Computed values

Compound; Symmetry; Case; Theory; Remark; Substitution energy [eV]
Ti4NbAl11; P4mm; Ta substituting for Nb, 1 in 4; r2SCAN+D3(BJ); -; 0.24
CaTlTeI; -; Br substituting for I in a sheet, 1 in 9; HSE06; -; -0.56
K4Au7Ge2; R-3m; Ga substituting for Ge, 1 in 4; BLYP; doubtful: it includes the strain energy of another functional's geometry; -0.31
strontium copper oxychloride; I4/mmm; S-for-Cl substitution (S_Cl), 1 in 10; r2SCAN+SOC; doubtful: it includes the strain energy of another functional's geometry; 2.40
anhydrite III (calcium sulphate); P6_422; Ta-for-S substitution (Ta_S), 1 in 6; AM05; doubtful: it includes the strain energy of another functional's geometry; -1.26
Ti3Ge; Pm-3n; Sb substituting for Ge, 1 in 8; r²SCAN; -; 0.12
AlB2-type vanadium diboride; -; Ru-for-vanadium substitution (Ru_V), 1 in 8; LDA; doubtful: it includes the strain energy of another functional's geometry; 3.10
U3As4; I-43d; Hf-for-U substitution (Hf_U), 1 in 12; HSE06; doubtful: it includes the strain energy of another functional's geometry; -0.52
BaLaPd2Sb2; P-3m1; P substituting for Sb, 1 in 8; r²SCAN; -; -0.16
ditungsten boride; I4/mcm; N-for-B substitution (N_B), 1 in 8; TM; doubtful: it includes the strain energy of another functional's geometry; 2.96
FePdNi2N; P4/mmm; Mn substituting for Fe, 1 in 6; SevenNet-l3i5 (machine-learned potential); -; -0.19
Au2Ag5Zn4; C2/m; Ni substituting for Zn (next to 7 Ag, 2 Au and 3 Zn), 1 in 12; PBEsol; -; 0.59